{"compound": "Ir(110)/P21/c-Hf0.5Zr0.5O2(001)/Ir(110) heterostructure in short circuit", "system": "8 cation planes thick, ordered alloy, clamped to the polar phase's lattice, twofold axis a along the polar phase's long axis, fcc Ir strained to fit the film, abrupt single-domain model", "method": "LDA on r²SCAN+rVV10 geometries", "remark": "the same calculation in HSE06 missed its lab check", "mean electron SBH of the two contacts [eV]": 1.71, "hole Schottky barrier φp (top and bottom interface average) [eV]": 2.06}
{"compound": "wurtzite-type Al0.67Sc0.33N(0001) capacitor with Ti-terminated TiN(111) electrodes at zero bias", "system": "8 cation planes thick, ordered alloy with zigzag chains of the rarer cation, rock-salt TiN strained to fit the film, abrupt single-domain model, with Sc in place of all the outermost cations at its top interface, polarized toward the top interface", "method": "LDA on r²SCAN+rVV10 geometries", "remark": "the same calculation in HSE06 missed its lab check; the electrode is strained by up to 5.6%", "conduction-band offset from the electrode Fermi level (P away from the interface) [eV]": 0.38, "electron Schottky barrier height with polarization pointing toward the interface [eV]": 1.11, "hole barrier Φh at the interface with negative bound polarization charge [eV]": 2.39, "hole barrier Φh at the interface with positive bound polarization charge [eV]": 1.66}
{"compound": "polar Pca2_1 ZrO2(001) slab between the (110) faces of two tungsten electrodes shorted together", "system": "8 cation planes thick, bcc W strained to fit the film, abrupt single-domain model, polarization counted from cubic fluorite, with 1 O added for each outermost cation at its top interface, polarized away from the top interface", "method": "TASK on r²SCAN+rVV10 geometries", "remark": "the same calculation in HSE06 missed its lab check", "conduction-band offset from the electrode Fermi level (P away from the interface) [eV]": 2.33, "electron Schottky barrier height with polarization pointing toward the interface [eV]": 2.29, "hole barrier Φh at the interface with negative bound polarization charge [eV]": 2.79, "hole barrier Φh at the interface with positive bound polarization charge [eV]": 2.83}
{"compound": "polar Pca2_1 HfO2(111) slab between the (0001) faces of two ruthenium electrodes shorted together", "system": "6 cation planes thick, hcp Ru strained to fit the film, abrupt single-domain model, polarization counted from cubic fluorite, with 1/2 O removed for each outermost cation at its top interface, polarized toward the top interface", "method": "RPBE on r²SCAN+rVV10 geometries", "remark": "the same calculation in HSE06 missed its lab check", "conduction-band offset from the electrode Fermi level (P away from the interface) [eV]": 1.86, "electron Schottky barrier height with polarization pointing toward the interface [eV]": 1.71, "hole barrier Φh at the interface with negative bound polarization charge [eV]": 2.67, "hole barrier Φh at the interface with positive bound polarization charge [eV]": 2.82}
{"compound": "NiAl(001)/PbZr0.5Ti0.5O3(001)/NiAl(001) capacitor (P4mm film, Ni-terminated electrodes) under short-circuit boundary conditions", "system": "16 cation planes thick, ending in (Zr,Ti)O2 below and PbO above, ordered alloy, CsCl-type NiAl strained to fit the film, abrupt single-domain model, polarized away from the top interface", "method": "LDA on r²SCAN+rVV10 geometries", "remark": "the same calculation in HSE06 missed its lab check; carriers spilled into the film in r2SCAN+rVV10, so barriers and fields reflect a pinned band edge, not the interface", "conduction-band offset from the electrode Fermi level (P away from the interface) [eV]": 1.37, "electron Schottky barrier height with polarization pointing toward the interface [eV]": -0.22, "hole barrier Φh at the interface with negative bound polarization charge [eV]": 0.99, "hole barrier Φh at the interface with positive bound polarization charge [eV]": 2.59}
{"compound": "short-circuited TaN(111)/HfO2(001)/TaN(111) capacitor with a polar Pca2_1 film and N-terminated electrodes", "system": "abrupt monodomain MFM stack, ferroelectric of 8 cation layers, rs-TaN strained to its lattice, P with respect to cubic fluorite", "method": "r²SCAN+rVV10", "remark": "the same calculation in HSE06 missed its lab check; an electrode reconstructed", "conduction-band offset from the electrode Fermi level (P away from the interface) [eV]": 1.55, "electron Schottky barrier height with polarization pointing toward the interface [eV]": 3.57, "hole barrier Φh at the interface with positive bound polarization charge [eV]": 1.50}
{"compound": "a shorted capacitor of wurtzite Al0.75Y0.25N (0001) between Zr-ended ZrB2(0001) electrodes", "system": "8 cation planes thick, ordered alloy with zigzag chains of the rarer cation, AlB2-type ZrB2 strained to fit the film, abrupt single-domain model", "method": "spin-polarized r²SCAN+rVV10 on geometries relaxed without spin", "remark": "the same calculation in HSE06 missed its lab check; the electrode is strained by up to 5.6%; carriers spilled into the film in r2SCAN+rVV10, so barriers and fields reflect a pinned band edge, not the interface", "conduction-band offset from the electrode Fermi level (P away from the interface) [eV]": -0.73, "electron Schottky barrier height with polarization pointing toward the interface [eV]": 1.50, "hole barrier Φh at the interface with negative bound polarization charge [eV]": 4.00, "hole barrier Φh at the interface with positive bound polarization charge [eV]": 1.77}
{"compound": "a shorted capacitor of polar (Pca21) ZrO2 (001) between Re(0001) electrodes", "system": "8 cation planes thick, hcp Re strained to fit the film, abrupt single-domain model, polarization counted from cubic fluorite", "method": "PBEsol on r²SCAN+rVV10 geometries", "remark": "the same calculation in HSE06 missed its lab check; the electrode is strained by up to 6.0%", "conduction-band offset from the electrode Fermi level (P away from the interface) [eV]": 1.18, "electron Schottky barrier height with polarization pointing toward the interface [eV]": 2.01, "hole barrier Φh at the interface with negative bound polarization charge [eV]": 2.69, "hole barrier Φh at the interface with positive bound polarization charge [eV]": 1.86}
{"compound": "a shorted capacitor of wurtzite ZnO (0001) between C-ended TaC(111) electrodes", "system": "8 cation planes thick, rock-salt TaC strained to fit the film, abrupt single-domain model", "method": "RPBE on r²SCAN+rVV10 geometries", "remark": "the same calculation in HSE06 missed its lab check; carriers spilled into the film in r2SCAN+rVV10, so barriers and fields reflect a pinned band edge, not the interface", "conduction-band offset from the electrode Fermi level (P away from the interface) [eV]": -1.21, "electron Schottky barrier height with polarization pointing toward the interface [eV]": 0.44, "hole barrier Φh at the interface with negative bound polarization charge [eV]": 2.12, "hole barrier Φh at the interface with positive bound polarization charge [eV]": 0.47}
{"compound": "shorted capacitor with a tetragonal BaTiO3 (001) ferroelectric layer (P4mm) on SrRuO3(001) with SrO termination and under Ir(001)", "system": "17 cation planes ending in TiO2, cubic perovskite SrRuO3 and fcc Ir electrodes coherently matched to the film, abrupt single-domain model, P pointing from the top interface toward the bottom", "method": "spin-polarized r²SCAN+rVV10 on geometries relaxed without spin", "remark": "the same calculation in HSE06 missed its lab check; sensitive to spin; a band edge is near the Fermi level in r2SCAN+rVV10, so carriers may spill into the film", "conduction-band offset from the electrode Fermi level (P away from the interface) [eV]": 0.44, "electron Schottky barrier height with polarization pointing toward the interface [eV]": 0.00, "hole barrier Φh at the interface with negative bound polarization charge [eV]": 1.78, "hole barrier Φh at the interface with positive bound polarization charge [eV]": 2.22}
{"compound": "polar Pca2_1 HfO2(001) slab between the (110) faces of two molybdenum electrodes shorted together", "system": "8 cation planes thick, bcc Mo strained to fit the film, abrupt single-domain model, polarization counted from cubic fluorite, with 1/2 O added and 1/2 H added for each outermost cation at its top interface, polarized toward the top interface", "method": "PBEsol with a finer k-mesh on r²SCAN+rVV10 geometries", "remark": "the same calculation in HSE06 missed its lab check", "conduction-band offset from the electrode Fermi level (P away from the interface) [eV]": 1.59, "electron Schottky barrier height with polarization pointing toward the interface [eV]": 1.48, "hole barrier Φh at the interface with negative bound polarization charge [eV]": 2.78, "hole barrier Φh at the interface with positive bound polarization charge [eV]": 2.89}
{"compound": "polar Pca2_1 Hf0.5Zr0.5O2(111) slab between the (0001) faces of two ruthenium electrodes shorted together", "system": "6 cation planes thick, ordered alloy, hcp Ru strained to fit the film, abrupt single-domain model, polarization counted from cubic fluorite, with V in place of all the outermost cations and 1/2 O added for each outermost cation at its top interface, polarized away from the top interface", "method": "r²SCAN+rVV10", "remark": "the same calculation in HSE06 missed its lab check; sensitive to spin", "conduction-band offset from the electrode Fermi level (P away from the interface) [eV]": 2.05, "electron Schottky barrier height with polarization pointing toward the interface [eV]": 2.08, "hole barrier Φh at the interface with negative bound polarization charge [eV]": 2.49, "hole barrier Φh at the interface with positive bound polarization charge [eV]": 2.46}
{"compound": "a shorted capacitor of polar (Pca21) Hf0.5Zr0.5O2 (001) between Ti-ended TiN(111) electrodes", "system": "8 cation planes thick, ordered alloy, rock-salt TiN strained to fit the film, abrupt single-domain model, polarization counted from cubic fluorite, with Ta in place of the metal of the electrode's first plane at its top interface, polarized away from the top interface", "method": "PBEsol on r²SCAN+rVV10 geometries", "remark": "the same calculation in HSE06 missed its lab check; the film became distorted at an interface", "conduction-band offset from the electrode Fermi level (P away from the interface) [eV]": 0.82, "electron Schottky barrier height with polarization pointing toward the interface [eV]": 0.32, "hole barrier Φh at the interface with negative bound polarization charge [eV]": 3.19, "hole barrier Φh at the interface with positive bound polarization charge [eV]": 3.69}
{"compound": "shorted capacitor of wurtzite Al0.67Sc0.33N (0001) on Ti-ended TiN(111) and under W(110)", "system": "8 cation planes thick, ordered alloy with zigzag chains of the rarer cation, rock-salt TiN and bcc W strained to fit the film, abrupt single-domain model, polarized toward the top interface", "method": "HSE06 band edges on the r²SCAN+rVV10 line-up", "remark": "this method missed its lab check; the bottom electrode is strained by up to 5.6%", "conduction-band offset from the electrode Fermi level (P away from the interface) [eV]": 1.03, "electron Schottky barrier height with polarization pointing toward the interface [eV]": 1.85, "hole barrier Φh at the interface with negative bound polarization charge [eV]": 3.26, "hole barrier Φh at the interface with positive bound polarization charge [eV]": 2.44}
{"compound": "polar Pca2_1 Hf0.5Zr0.5O2(001) slab between the (110) faces of two tungsten electrodes shorted together", "system": "8 cation planes thick, ordered alloy, bcc W strained to fit the film, abrupt single-domain model, polarization counted from cubic fluorite, with Hf in place of all the outermost cations at its top interface, polarized away from the top interface", "method": "RPBE on r²SCAN+rVV10 geometries", "remark": "the same calculation in HSE06 missed its lab check", "conduction-band offset from the electrode Fermi level (P away from the interface) [eV]": 1.30, "electron Schottky barrier height with polarization pointing toward the interface [eV]": 1.84, "hole barrier Φh at the interface with negative bound polarization charge [eV]": 2.87, "hole barrier Φh at the interface with positive bound polarization charge [eV]": 2.32}
{"compound": "a shorted capacitor of polar (Pca21) Hf0.5Zr0.5O2 (001) between Zr-ended ZrB2(0001) electrodes", "system": "8 cation planes thick, ordered alloy, AlB2-type ZrB2 strained to fit the film, abrupt single-domain model, polarization counted from cubic fluorite", "method": "HSE06 band edges on the r²SCAN+rVV10 line-up", "remark": "this method missed its lab check; the film became distorted at an interface", "electron Schottky barrier height with polarization pointing toward the interface [eV]": 0.73}
{"compound": "Pt(110)/P21/c-Hf0.5Zr0.5O2(001)/Pt(110) heterostructure in short circuit", "system": "8 cation planes thick, ordered alloy, clamped to the polar phase's lattice, twofold axis a along the polar phase's long axis, fcc Pt strained to fit the film, abrupt single-domain model", "method": "PBEsol with a finer k-mesh on r²SCAN+rVV10 geometries", "remark": "the same calculation in HSE06 missed its lab check; the electrode is strained by up to 5.7%; an electrode reconstructed", "mean electron SBH of the two contacts [eV]": 1.67, "hole Schottky barrier φp (top and bottom interface average) [eV]": 2.12}
{"compound": "Pt(110)/P21/c-ZrO2(001)/Pt(110) heterostructure in short circuit", "system": "d = 8 cation planes, strain-clamped to the polar phase, the 2-fold a axis along the polar phase's long axis, fcc Pt coherently strained to it, sharp single-domain model", "method": "LDA on r²SCAN+rVV10 geometries", "remark": "the same calculation in HSE06 missed its lab check; the electrode is strained by up to 5.3%; an electrode reconstructed", "mean electron SBH of the two contacts [eV]": 1.44, "hole Schottky barrier φp (top and bottom interface average) [eV]": 2.17}
{"compound": "a shorted capacitor of tetragonal (P4mm) BaTiO3 (001) between Al(001) electrodes", "system": "17 cation planes thick, ending in BaO, fcc Al strained to fit the film, started as one domain, polarity named as it started", "method": "TASK on r²SCAN+rVV10 geometries", "remark": "the same calculation in HSE06 missed its lab check; the film split into two opposed domains, so its polarization and field are only means; an electrode reconstructed; sensitive to spin; carriers spilled into the film in r2SCAN+rVV10, so barriers and fields reflect a pinned band edge, not the interface; rough, as the potential in the film isn't linear", "conduction-band offset from the electrode Fermi level (P away from the interface) [eV]": -0.36, "electron Schottky barrier height with polarization pointing toward the interface [eV]": -0.39, "hole barrier Φh at the interface with negative bound polarization charge [eV]": 2.93, "hole barrier Φh at the interface with positive bound polarization charge [eV]": 2.96}
{"compound": "short-circuited TiN(111)/HfO2(001)/TiN(111) capacitor with a polar Pca2_1 film and Ti-terminated electrodes", "system": "8 cation planes thick, rock-salt TiN strained to fit the film, abrupt single-domain model, polarization counted from cubic fluorite, with 1/2 O removed and 1/2 N added for each outermost cation at its top interface, polarized away from the top interface", "method": "LDA on r²SCAN+rVV10 geometries", "remark": "the same calculation in HSE06 missed its lab check", "conduction-band offset from the electrode Fermi level (P away from the interface) [eV]": 1.30, "electron Schottky barrier height with polarization pointing toward the interface [eV]": 1.04, "hole barrier Φh at the interface with negative bound polarization charge [eV]": 3.00, "hole barrier Φh at the interface with positive bound polarization charge [eV]": 3.25}
{"compound": "short-circuited metal-insulator-metal stack (metal: W(110), insulator: wurtzite Zn0.67Mg0.33O(0001))", "system": "8 cation planes, ordered alloy with the minority cation along zigzag chains, strained bcc W electrodes (film lattice), single ferroelectric domain", "method": "r²SCAN+rVV10", "remark": "the same calculation in HSE06 missed its lab check; the electrode is strained by up to 5.7%; an interface reacted; carriers spilled into the film in r2SCAN+rVV10, so barriers and fields reflect a pinned band edge, not the interface", "conduction-band offset from the electrode Fermi level (P away from the interface) [eV]": -0.70, "electron Schottky barrier height with polarization pointing toward the interface [eV]": 0.00, "hole barrier Φh at the interface with negative bound polarization charge [eV]": 2.84, "hole barrier Φh at the interface with positive bound polarization charge [eV]": 2.14}
{"compound": "short-circuited RuO2(100)/Hf0.5Zr0.5O2(001)/RuO2(100) capacitor with a polar Pca2_1 film and O-terminated electrodes", "system": "8 cation planes thick, ordered alloy, rutile RuO2 strained to fit the film, abrupt single-domain model, polarization counted from cubic fluorite, with 1 O removed for each outermost cation at its top interface, polarized toward the top interface", "method": "RPBE on r²SCAN+rVV10 geometries", "remark": "the same calculation in HSE06 missed its lab check; an electrode reconstructed", "conduction-band offset from the electrode Fermi level (P away from the interface) [eV]": 3.18, "electron Schottky barrier height with polarization pointing toward the interface [eV]": 2.15, "hole barrier Φh at the interface with negative bound polarization charge [eV]": 0.99, "hole barrier Φh at the interface with positive bound polarization charge [eV]": 2.02}